Calculated properties

Within rev-vdW-DF2, Al(N(CH3)2)I/Al3Ta(110) (Al termination) is found to have a shortest Al–Ta bond length between adsorbate and surface of 2.62 Å, a shortest Al(adsorbate)–Al(surface) bond length of 2.75 Å, a shortest N–Al bond length between adsorbate and surface of 2.05 Å, a d_Al–N of the adsorbed species of 1.95 Å, a d_C–N of the adsorbed species of 1.48 Å and a d_Al–I of the adsorbed species of 2.57 Å.